We ran r2SCAN+rVV10 on the etch step (*O)3SiH + HCl(g) → (*O)3SiCl + H2(g) (HCl replacing H) on α-cristobalite SiO2(101) with 4.9 Si-H per nm² (cell area 1.63 nm²) and found that its product Si-Cl bond length (new bond) is 2.03 angstrom.
When the reaction Si-H* + PCl3 → Si-Cl* + PHCl2 on Si(110), with one H on each top Si atom (1.25 nm² cell) is calculated with r2SCAN+rVV10, the product-state length of the newly formed Si–Cl bond is 2.09 angstrom.